Relaxed structures from a DFT study of a Si vacancy near the interface of pseudomorphic Ge on Si(001)

They can include metastable forms and reference structures, such as a clean host or a free molecule. Learned potentials proposed many of the starting structures, and made any amorphous part.

A periodic cell (Ge120Si119, charge +2), relaxed in r2SCAN:
239
Lattice="12.174 0 0 0 12.174 0 0 0 33.8162" pbc="T T T"
Ge 7.914 0.605 0.682
Ge 11.57 1.824 0.683
Ge 3.06 3.035 0.67
Ge 6.701 4.256 0.676
Ge 10.35 5.479 0.673
Ge 1.825 6.694 0.673
Ge 5.474 7.918 0.676
Ge 9.116 9.139 0.67
Ge 0.606 10.35 0.683
Ge 4.262 11.569 0.681
Ge 0.001 0 2.149
Ge 3.657 1.218 2.147
Ge 7.308 2.433 2.144
Ge 10.961 3.655 2.14
Ge 2.445 4.866 2.13
Ge 6.087 6.087 2.133
Ge 9.73 7.307 2.129
Ge 1.214 8.519 2.139
Ge 4.867 9.741 2.143
Ge 8.518 10.956 2.147
Ge 1.828 0.61 3.615
Ge 5.483 1.827 3.616
Ge 9.137 3.044 3.613
Ge 0.618 4.26 3.606
Ge 4.264 5.48 3.609
Ge 7.912 6.695 3.609
Ge 11.557 7.914 3.606
Ge 3.038 9.131 3.611
Ge 6.691 10.348 3.615
Ge 10.346 11.565 3.615
Ge 6.088 0.001 5.074
Ge 9.741 1.218 5.073
Ge 1.221 2.437 5.071
Ge 4.872 3.655 5.07
Ge 8.523 4.87 5.067
Ge 0 6.087 5.06
Ge 3.651 7.305 5.066
Ge 7.302 8.52 5.069
Ge 10.954 9.738 5.07
Ge 2.434 10.957 5.072
Ge 7.914 0.61 6.55
Ge 11.569 1.828 6.55
Ge 10.351 5.479 6.547
Ge 1.824 6.697 6.546
Ge 5.476 7.913 6.549
Ge 9.127 9.129 6.549
Ge 0.605 10.348 6.548
Ge 4.259 11.566 6.549
Ge 3.047 3.046 6.55
Ge 6.699 4.263 6.55
Ge 0.001 0.001 8.006
Ge 3.655 1.22 8.007
Ge 7.307 2.436 8.007
Ge 10.959 3.654 8.005
Ge 2.434 4.873 8.005
Ge 6.086 6.088 8.005
Ge 9.739 7.303 8.004
Ge 1.215 8.522 8.004
Ge 4.868 9.74 8.005
Ge 8.521 10.956 8.006
Ge 1.827 0.611 9.486
Ge 5.48 1.829 9.488
Ge 9.133 3.046 9.488
Ge 0.61 4.264 9.491
Ge 4.261 5.481 9.489
Ge 7.913 6.697 9.488
Ge 11.565 7.913 9.489
Ge 3.041 9.131 9.485
Ge 6.694 10.348 9.486
Ge 10.347 11.566 9.485
Ge 6.088 0.001 10.942
Ge 9.742 1.22 10.943
Ge 1.222 2.438 10.944
Ge 4.873 3.655 10.945
Ge 8.523 4.872 10.945
Ge -0.001 6.089 10.949
Ge 3.65 7.306 10.944
Ge 7.3 8.521 10.944
Ge 10.952 9.74 10.942
Ge 2.433 10.957 10.942
Ge 7.913 0.612 12.418
Ge 11.567 1.83 12.42
Ge 3.047 3.046 12.425
Ge 6.698 4.264 12.428
Ge 10.345 5.485 12.431
Ge 1.83 6.695 12.43
Ge 5.476 7.913 12.426
Ge 9.127 9.132 12.422
Ge 0.606 10.348 12.418
Ge 4.26 11.565 12.418
Ge 0.001 0.002 13.874
Ge 3.656 1.217 13.877
Ge 7.309 2.436 13.881
Ge 10.963 3.656 13.88
Ge 2.445 4.869 13.89
Ge 6.086 6.089 13.888
Ge 9.727 7.31 13.89
Ge 1.21 8.523 13.879
Ge 4.865 9.742 13.88
Ge 8.518 10.96 13.877
Ge 1.826 0.609 15.342
Ge 5.481 1.823 15.35
Ge 9.135 3.048 15.349
Ge 3.038 9.132 15.347
Ge 6.693 10.355 15.349
Ge 10.347 11.569 15.341
Ge 0.613 4.264 15.355
Ge 4.272 5.471 15.372
Ge 7.902 6.709 15.371
Ge 11.561 7.915 15.354
Ge 6.086 0.002 16.819
Ge 9.744 1.219 16.808
Ge 1.222 2.432 16.809
Ge 4.888 3.634 16.832
Ge 8.526 4.872 16.815
Ge -0.001 6.09 16.819
Ge 3.647 7.309 16.814
Ge 7.284 8.544 16.833
Ge 10.951 9.747 16.809
Ge 2.429 10.96 16.808
Si 7.922 0.609 18.22
Si 11.57 1.821 18.217
Si 3.043 3.034 18.226
Si 6.724 4.241 18.241
Si 10.35 5.477 18.229
Si 1.825 6.705 18.227
Si 5.449 7.939 18.242
Si 9.129 9.145 18.225
Si 0.602 10.358 18.218
Si 4.25 11.569 18.22
Si 6.086 6.09 19.548
Si -0.001 0.003 19.585
Si 3.647 1.208 19.589
Si 7.361 2.414 19.616
Si 10.964 3.642 19.578
Si 2.437 4.869 19.568
Si 9.737 7.313 19.57
Si 1.208 8.539 19.579
Si 4.809 9.764 19.618
Si 8.524 10.97 19.588
Si 5.491 1.828 20.923
Si 0.609 4.263 20.929
Si 4.262 5.504 20.908
Si 7.911 6.676 20.908
Si 11.564 7.922 20.933
Si 6.68 10.351 20.923
Si 1.813 0.613 20.965
Si 9.215 2.985 21.013
Si 2.955 9.195 21.017
Si 10.358 11.566 20.965
Si 4.905 3.685 22.249
Si 7.265 8.493 22.249
Si 6.084 0.002 22.283
Si 1.245 2.457 22.307
Si 8.545 4.856 22.272
Si -0.001 6.091 22.268
Si 3.626 7.324 22.273
Si 10.926 9.726 22.313
Si 9.903 1.166 22.447
Si 2.261 11.014 22.454
Si 7.943 0.585 23.637
Si 3.091 3.1 23.598
Si 6.718 4.263 23.622
Si 10.365 5.463 23.619
Si 1.806 6.718 23.621
Si 5.454 7.915 23.623
Si 9.079 9.076 23.597
Si 4.227 11.592 23.637
Si 11.833 1.738 23.892
Si 0.327 10.449 23.912
Si 3.638 1.271 24.959
Si 7.318 2.425 24.967
Si 11.004 3.648 24.987
Si 2.435 4.9 24.978
Si 6.087 6.089 24.97
Si 9.739 7.279 24.978
Si 1.169 8.532 24.992
Si 4.856 9.753 24.968
Si 8.537 10.905 24.957
Si 10.573 11.394 26.038
Si 1.614 0.772 26.052
Si 5.478 1.842 26.322
Si 9.166 3.01 26.309
Si 4.259 5.504 26.328
Si 7.916 6.671 26.328
Si 3.01 9.166 26.312
Si 6.698 10.333 26.322
Si 0.617 4.306 26.352
Si 11.558 7.865 26.355
Si 9.878 1.099 27.492
Si 2.304 11.073 27.502
Si 1.221 2.454 27.643
Si 10.956 9.719 27.643
Si 6.089 0 27.652
Si 4.877 3.669 27.675
Si 8.538 4.837 27.673
Si 0 6.085 27.721
Si 3.638 7.337 27.674
Si 7.298 8.506 27.675
Si 7.995 0.571 28.924
Si 4.187 11.603 28.929
Si 11.572 1.806 28.98
Si 3.052 3.046 29.014
Si 6.709 4.256 29.028
Si 10.343 5.462 29.046
Si 1.832 6.71 29.045
Si 5.467 7.918 29.029
Si 9.124 9.129 29.014
Si 0.604 10.368 28.983
Si 7.353 2.399 30.324
Si 4.825 9.774 30.327
Si 0.001 0 30.365
Si 3.65 1.216 30.361
Si 10.954 3.621 30.368
Si 2.435 4.867 30.379
Si 6.088 6.087 30.381
Si 9.741 7.306 30.378
Si 1.221 8.551 30.369
Si 8.527 10.959 30.36
Si 1.827 0.608 31.731
Si 5.508 1.806 31.697
Si 9.134 3.03 31.733
Si 0.607 4.248 31.729
Si 4.265 5.471 31.739
Si 7.911 6.703 31.739
Si 11.568 7.925 31.73
Si 3.042 9.143 31.734
Si 6.671 10.368 31.698
Si 10.35 11.566 31.731
Si 6.088 0 33.084
Si 9.742 1.212 33.094
Si 1.222 2.43 33.091
Si 4.89 3.634 33.068
Si 8.523 4.866 33.082
Si 0 6.086 33.075
Si 3.652 7.307 33.082
Si 7.287 8.539 33.069
Si 10.953 9.743 33.091
Si 2.434 10.962 33.094

A periodic cell (Ge120Si119, charge +2), relaxed in r2SCAN:
239
Lattice="12.174 0 0 0 12.174 0 0 0 33.8162" pbc="T T T"
Ge 7.916 0.613 0.673
Ge 11.566 1.826 0.688
Ge 3.043 3.039 0.684
Ge 6.695 4.258 0.676
Ge 10.348 5.476 0.684
Ge 1.824 6.689 0.688
Ge 5.473 7.902 0.673
Ge 9.126 9.129 0.682
Ge 0.608 10.344 0.69
Ge 4.263 11.56 0.682
Ge 4.868 9.729 2.15
Ge 8.521 10.959 2.15
Ge 3.652 1.212 2.155
Ge 7.303 2.432 2.152
Ge 10.955 3.651 2.158
Ge 2.435 4.863 2.158
Ge 6.086 6.082 2.152
Ge 9.737 7.302 2.155
Ge 1.217 8.516 2.159
Ge -0.001 12.171 2.159
Ge 1.827 0.606 3.612
Ge 5.479 1.823 3.609
Ge 9.128 3.041 3.61
Ge 0.608 4.258 3.613
Ge 4.262 5.475 3.611
Ge 7.91 6.692 3.609
Ge 11.562 7.91 3.612
Ge 3.043 9.126 3.612
Ge 6.695 10.345 3.604
Ge 10.346 11.563 3.611
Ge 9.737 1.214 5.086
Ge 1.217 2.431 5.087
Ge 4.87 3.648 5.085
Ge 8.52 4.866 5.085
Ge 12.172 6.083 5.087
Ge 3.652 7.3 5.086
Ge 7.303 8.519 5.083
Ge 10.954 9.736 5.086
Ge 2.435 10.952 5.087
Ge 6.086 12.168 5.083
Ge 7.911 0.604 6.541
Ge 11.564 1.823 6.541
Ge 3.045 3.041 6.541
Ge 6.695 4.257 6.541
Ge 10.345 5.474 6.541
Ge 1.825 6.692 6.541
Ge 5.478 7.911 6.541
Ge 9.128 9.126 6.541
Ge 0.608 10.344 6.541
Ge 4.262 11.562 6.542
Ge 3.655 1.214 8.02
Ge 7.304 2.431 8.02
Ge 10.955 3.648 8.02
Ge 2.435 4.866 8.02
Ge 6.086 6.083 8.02
Ge 9.736 7.299 8.019
Ge 1.216 8.517 8.02
Ge 4.87 9.736 8.022
Ge 8.519 10.951 8.021
Ge 0 12.171 8.02
Ge 1.828 0.605 9.473
Ge 5.48 1.823 9.477
Ge 9.129 3.041 9.476
Ge 0.608 4.257 9.473
Ge 4.262 5.473 9.476
Ge 7.911 6.691 9.476
Ge 11.562 7.908 9.473
Ge 3.043 9.124 9.474
Ge 6.695 10.344 9.481
Ge 10.346 11.563 9.474
Ge 6.092 0 10.959
Ge 9.74 1.215 10.955
Ge 1.22 2.432 10.951
Ge 4.872 3.647 10.957
Ge 8.519 4.866 10.958
Ge 12.171 6.081 10.951
Ge 3.651 7.297 10.955
Ge 7.299 8.513 10.959
Ge 10.953 9.735 10.951
Ge 2.437 10.952 10.951
Ge 7.917 0.613 12.418
Ge 11.568 1.824 12.406
Ge 3.044 3.039 12.41
Ge 6.696 4.256 12.418
Ge 10.347 5.474 12.41
Ge 1.823 6.688 12.406
Ge 5.475 7.899 12.418
Ge 9.127 9.128 12.408
Ge 0.608 10.343 12.402
Ge 4.264 11.558 12.408
Ge 3.655 1.21 13.881
Ge 7.316 2.44 13.903
Ge 10.962 3.649 13.884
Ge 2.43 4.863 13.884
Ge 6.075 6.072 13.903
Ge 9.736 7.302 13.882
Ge 1.215 8.516 13.876
Ge 4.87 9.731 13.885
Ge 8.522 10.954 13.886
Ge 0.003 12.169 13.876
Ge 1.827 0.6 15.332
Ge 5.479 1.818 15.339
Ge 0.609 4.256 15.345
Ge 7.913 6.693 15.339
Ge 11.565 7.912 15.333
Ge 3.039 9.123 15.333
Ge 6.696 10.342 15.342
Ge 10.353 11.563 15.334
Ge 9.149 3.054 15.358
Ge 4.243 5.457 15.359
Ge 9.753 1.21 16.814
Ge 1.217 2.42 16.808
Ge 4.849 3.618 16.831
Ge 8.544 4.892 16.83
Ge 0.002 6.091 16.808
Ge 3.64 7.301 16.814
Ge 7.308 8.518 16.816
Ge 10.964 9.738 16.806
Ge 2.427 10.947 16.805
Ge 6.082 12.167 16.814
Si 7.917 0.604 18.204
Si 11.577 1.816 18.225
Si 6.696 4.256 18.187
Si 1.816 6.695 18.224
Si 5.473 7.907 18.207
Si 9.143 9.134 18.214
Si 0.609 10.343 18.221
Si 4.248 11.551 18.214
Si 3.022 2.981 18.253
Si 10.371 5.53 18.252
Si 7.282 2.43 19.541
Si 6.11 6.081 19.542
Si 3.594 1.128 19.645
Si 10.957 3.66 19.555
Si 2.436 4.851 19.555
Si 9.798 7.381 19.643
Si 1.219 8.528 19.597
Si 4.864 9.733 19.566
Si 8.524 10.952 19.563
Si 12.173 12.156 19.597
Si 5.461 1.797 20.909
Si 9.101 3.073 20.886
Si 0.61 4.256 20.915
Si 4.292 5.439 20.886
Si 7.931 6.714 20.909
Si 3.056 9.1 20.949
Si 6.695 10.342 20.902
Si 10.332 11.583 20.944
Si 1.775 0.436 21.082
Si 11.616 8.072 21.078
Si 9.686 1.257 22.236
Si 3.707 7.253 22.238
Si 1.196 2.399 22.271
Si 4.871 3.627 22.26
Si 8.523 4.885 22.26
Si 0.024 6.113 22.272
Si 7.325 8.535 22.257
Si 6.065 12.15 22.257
Si 11.053 9.995 22.528
Si 2.335 10.685 22.541
Si 7.885 0.603 23.615
Si 11.517 1.808 23.595
Si 3.034 3.026 23.605
Si 6.697 4.256 23.608
Si 10.36 5.486 23.605
Si 1.877 6.705 23.598
Si 5.507 7.909 23.616
Si 9.14 9.172 23.626
Si 4.252 11.513 23.63
Si 1.376 8.729 24.691
Si 12.024 11.963 24.694
Si 9.773 7.332 24.949
Si 3.621 1.18 24.951
Si 7.281 2.427 24.966
Si 10.943 3.647 24.962
Si 2.451 4.864 24.963
Si 6.113 6.084 24.967
Si 4.916 9.726 24.992
Si 8.479 10.959 24.99
Si 1.717 0.479 26.147
Si 11.678 8.038 26.143
Si 5.449 1.808 26.314
Si 9.115 3.043 26.314
Si 0.61 4.256 26.295
Si 4.279 5.469 26.315
Si 7.946 6.705 26.314
Si 3.062 9.125 26.283
Si 10.334 11.562 26.28
Si 6.698 10.344 26.361
Si 1.182 2.357 27.576
Si 0.037 6.158 27.574
Si 10.976 9.74 27.624
Si 2.417 10.947 27.626
Si 6.073 0.001 27.687
Si 9.74 1.217 27.654
Si 4.866 3.637 27.671
Si 8.527 4.875 27.671
Si 3.654 7.295 27.655
Si 7.321 8.511 27.687
Si 7.916 0.603 29.021
Si 11.567 1.817 29.005
Si 3.012 2.997 28.972
Si 6.696 4.257 29.026
Si 10.382 5.518 28.971
Si 1.826 6.697 29.005
Si 5.477 7.91 29.022
Si 9.16 9.123 29.013
Si 0.609 10.344 29.008
Si 4.233 11.564 29.013
Si 10.975 3.672 30.342
Si 2.417 4.841 30.342
Si 3.64 1.211 30.377
Si 7.312 2.432 30.382
Si 6.08 6.081 30.382
Si 9.751 7.301 30.377
Si 1.216 8.518 30.374
Si 4.858 9.738 30.374
Si 8.533 10.949 30.374
Si 0.001 12.168 30.374
Si 1.821 0.604 31.744
Si 5.476 1.821 31.733
Si 9.147 3.056 31.72
Si 0.609 4.257 31.733
Si 4.244 5.458 31.72
Si 7.915 6.693 31.733
Si 11.57 7.91 31.744
Si 3.038 9.124 31.741
Si 6.695 10.344 31.728
Si 10.352 11.564 31.741
Si 9.747 1.225 33.087
Si 1.215 2.432 33.098
Si 4.866 3.645 33.092
Si 8.525 4.868 33.092
Si 0.002 6.081 33.098
Si 3.643 7.287 33.087
Si 7.302 8.518 33.091
Si 10.957 9.736 33.1
Si 2.433 10.95 33.1
Si 6.087 12.169 33.091

A periodic cell (Ge120Si119, charge -1, net moment 1 μB), relaxed in r2SCAN:
239
Lattice="12.174 0 0 0 12.174 0 0 0 33.8162" pbc="T T T"
Ge 7.882 0.598 0.686
Ge 11.54 1.817 0.697
Ge 3.016 3.031 0.697
Ge 6.668 4.244 0.687
Ge 10.327 5.468 0.694
Ge 1.802 6.685 0.693
Ge 5.444 7.892 0.68
Ge 9.093 9.125 0.682
Ge 0.581 10.34 0.695
Ge 4.232 11.555 0.694
Ge 3.633 1.208 2.165
Ge 7.283 2.424 2.159
Ge 10.94 3.646 2.164
Ge 2.416 4.862 2.162
Ge 6.067 6.076 2.155
Ge 9.715 7.301 2.153
Ge 1.197 8.515 2.16
Ge 4.845 9.724 2.153
Ge 8.497 10.95 2.157
Ge 12.154 12.167 2.165
Ge 1.808 0.603 3.626
Ge 5.461 1.819 3.624
Ge 9.112 3.037 3.621
Ge 0.593 4.256 3.626
Ge 4.245 5.472 3.622
Ge 7.895 6.688 3.618
Ge 11.543 7.909 3.618
Ge 3.025 9.124 3.622
Ge 6.673 10.337 3.616
Ge 10.326 11.559 3.621
Ge 9.727 1.214 5.086
Ge 1.207 2.432 5.09
Ge 4.86 3.648 5.088
Ge 8.51 4.866 5.085
Ge 12.161 6.086 5.086
Ge 3.642 7.301 5.087
Ge 7.293 8.516 5.084
Ge 10.944 9.736 5.086
Ge 2.424 10.952 5.089
Ge 6.074 12.166 5.085
Ge 7.902 0.605 6.549
Ge 10.338 5.476 6.55
Ge 1.816 6.695 6.55
Ge 9.12 9.127 6.549
Ge 11.555 1.824 6.551
Ge 3.036 3.042 6.552
Ge 6.687 4.259 6.55
Ge 5.47 7.911 6.551
Ge 0.598 10.345 6.55
Ge 4.252 11.563 6.552
Ge 12.172 0.001 8.016
Ge 3.651 1.219 8.017
Ge 7.302 2.434 8.014
Ge 10.954 3.653 8.016
Ge 2.433 4.872 8.016
Ge 6.085 6.088 8.016
Ge 9.737 7.304 8.015
Ge 1.215 8.523 8.016
Ge 4.869 9.74 8.017
Ge 8.519 10.956 8.015
Ge 1.827 0.611 9.48
Ge 5.479 1.83 9.481
Ge 9.13 3.046 9.479
Ge 0.609 4.262 9.479
Ge 4.261 5.481 9.481
Ge 7.913 6.698 9.48
Ge 11.565 7.914 9.479
Ge 3.044 9.132 9.48
Ge 6.696 10.352 9.482
Ge 10.347 11.567 9.478
Ge 6.096 0.008 10.948
Ge 9.746 1.223 10.943
Ge 1.227 2.44 10.946
Ge 4.878 3.659 10.947
Ge 8.528 4.875 10.945
Ge 0.008 6.09 10.945
Ge 3.66 7.31 10.947
Ge 7.311 8.526 10.945
Ge 10.962 9.743 10.943
Ge 2.443 10.961 10.945
Ge 7.924 0.621 12.412
Ge 11.574 1.832 12.406
Ge 3.055 3.049 12.411
Ge 6.705 4.27 12.413
Ge 10.357 5.485 12.408
Ge 1.837 6.698 12.41
Ge 5.487 7.92 12.412
Ge 9.138 9.138 12.407
Ge 0.617 10.353 12.405
Ge 4.272 11.572 12.41
Ge 0.017 0.008 13.869
Ge 3.673 1.226 13.877
Ge 7.326 2.451 13.882
Ge 10.973 3.661 13.872
Ge 2.454 4.876 13.878
Ge 6.103 6.098 13.88
Ge 9.754 7.314 13.872
Ge 1.231 8.529 13.869
Ge 4.887 9.749 13.877
Ge 8.537 10.967 13.872
Ge 1.843 0.617 15.331
Ge 5.503 1.834 15.341
Ge 9.155 3.064 15.346
Ge 0.625 4.27 15.335
Ge 4.282 5.484 15.344
Ge 7.933 6.711 15.339
Ge 11.581 7.923 15.333
Ge 3.057 9.14 15.33
Ge 6.716 10.362 15.339
Ge 10.366 11.576 15.33
Ge 6.119 0.012 16.815
Ge 9.768 1.229 16.801
Ge 1.239 2.444 16.799
Ge 4.904 3.658 16.814
Ge 8.556 4.899 16.817
Ge 0.019 6.099 16.802
Ge 3.668 7.319 16.8
Ge 7.337 8.542 16.809
Ge 10.983 9.754 16.799
Ge 2.456 10.968 16.799
Si 7.956 0.617 18.222
Si 11.591 1.837 18.211
Si 3.067 3.051 18.206
Si 6.741 4.263 18.221
Si 10.38 5.515 18.237
Si 1.841 6.711 18.209
Si 5.5 7.93 18.197
Si 9.168 9.154 18.22
Si 0.631 10.367 18.21
Si 4.281 11.578 18.207
Si 6.117 6.104 19.549
Si 0.031 0.017 19.579
Si 3.666 1.226 19.57
Si 7.367 2.438 19.591
Si 10.977 3.664 19.567
Si 2.45 4.879 19.558
Si 9.795 7.359 19.608
Si 1.237 8.541 19.569
Si 4.895 9.752 19.561
Si 8.586 10.977 19.594
Si 5.511 1.833 20.909
Si 0.624 4.266 20.923
Si 4.286 5.491 20.901
Si 7.941 6.714 20.914
Si 3.063 9.147 20.921
Si 6.735 10.357 20.909
Si 1.845 0.624 20.953
Si 9.204 3.021 20.984
Si 11.617 8.008 21.006
Si 10.41 11.596 20.99
Si 6.145 0.012 22.261
Si 1.193 2.445 22.312
Si 4.889 3.663 22.256
Si 8.54 4.88 22.268
Si 0.016 6.105 22.269
Si 3.676 7.311 22.264
Si 7.349 8.54 22.277
Si 2.451 10.956 22.305
Si 9.892 1.229 22.414
Si 11.095 9.869 22.446
Si 7.96 0.624 23.629
Si 3.058 3.042 23.594
Si 6.706 4.265 23.616
Si 10.351 5.507 23.62
Si 1.848 6.683 23.618
Si 5.505 7.922 23.62
Si 9.177 9.17 23.641
Si 4.309 11.568 23.592
Si 11.74 1.738 23.893
Si 0.762 10.551 23.922
Si 3.512 1.156 24.921
Si 7.247 2.418 24.974
Si 10.933 3.666 24.95
Si 2.42 4.847 24.97
Si 6.082 6.084 24.974
Si 9.742 7.322 24.982
Si 1.247 8.507 24.967
Si 4.868 9.738 24.973
Si 8.537 10.976 24.996
Si 1.364 0.395 25.773
Si 5.369 1.786 26.294
Si 9.095 3.041 26.314
Si 0.572 4.249 26.326
Si 4.245 5.463 26.321
Si 7.907 6.694 26.329
Si 11.58 7.911 26.325
Si 3.047 9.103 26.341
Si 6.69 10.347 26.332
Si 10.358 11.582 26.341
Si 1.12 2.261 27.467
Si 2.291 11.01 27.492
Si 9.698 1.212 27.674
Si 4.817 3.616 27.665
Si 8.49 4.857 27.682
Si 12.157 6.077 27.685
Si 3.645 7.28 27.691
Si 7.285 8.516 27.685
Si 10.943 9.739 27.671
Si 6.028 12.166 27.668
Si 2.934 2.953 28.919
Si 4.138 11.564 28.937
Si 7.86 0.602 29.025
Si 11.545 1.813 28.995
Si 6.65 4.24 29.027
Si 10.322 5.466 29.037
Si 1.805 6.68 29.039
Si 5.458 7.9 29.044
Si 9.112 9.122 29.033
Si 0.6 10.342 29.003
Si 3.597 1.197 30.347
Si 2.385 4.801 30.334
Si 4.799 9.753 30.34
Si 7.267 2.424 30.393
Si 10.937 3.63 30.378
Si 6.056 6.065 30.394
Si 9.712 7.292 30.395
Si 1.194 8.518 30.382
Si 8.487 10.952 30.382
Si 12.143 12.161 30.367
Si 1.79 0.595 31.738
Si 5.425 1.809 31.728
Si 9.106 3.029 31.743
Si 0.58 4.243 31.744
Si 4.211 5.435 31.718
Si 11.542 7.906 31.747
Si 3.013 9.12 31.745
Si 6.639 10.346 31.718
Si 10.321 11.558 31.741
Si 7.883 6.679 31.754
Si 9.714 1.206 33.105
Si 1.191 2.42 33.104
Si 4.835 3.633 33.098
Si 8.501 4.854 33.107
Si 12.152 6.076 33.1
Si 3.618 7.276 33.083
Si 7.261 8.519 33.087
Si 10.928 9.732 33.102
Si 2.405 10.948 33.103
Si 6.049 12.165 33.093
